First-principles data

Compound	System	Method	Remark	+2/+1 trap level above the valence band edge of 4H-SiC [eV]	EC − ε(+2/+1) of 4H-SiC [eV]	(+2/+1) charge transition level above the VBM of amorphous SiO2 [eV]	(+2/+1) charge transition level below the CBM of amorphous SiO2 [eV]
Si on C's site near the interface of nitrided SiO2 on the polar faces of 4H-SiC	3.1 Å into the 4H-SiC from interface 2, the C face, (000-1), of 4H-SiC against nitrided SiO2, at a site bonded to 4 Si	HSE06	one site in one model; a metastable level; not converged with the cell's size; a broken-symmetry spin state; this method missed its lab check	0.17	2.97	2.47	5.00